Simulation summary

crystal & space group & case & functional & cleavage energy [J m-2] \\
\hline
orthorhombic As5 P1 & Aem2 & freestanding sheet, 1L & LDA & 0.46 \\